Computed values

Q: What does r2SCAN+rVV10 give for the reaction O-H* + MoCl5 → O-MoCl4* + HCl at a full inhibitor layer of methanesulfonic acid (bound by MeSO3H + OH* → CH3SO3* + H2O; 3.4 per nm²), less one molecule per cell, on amorphous SiO2 with 4.1 OH/nm² (1.45 nm² surface unit cell) (remark: an unconfirmed saddle; one patch of a glass that a learned potential made; the slab has a lower form)?
A: The Bader charge of the reacting O atom at the transition state is -1.42 e, the Bader charge of the reacting H atom at the transition state is 0.47 e, the Bader charge of the reacting Mo atom at the transition state is 2.18 e and the Bader charge of the reacting Cl atom at the transition state is -0.41 e.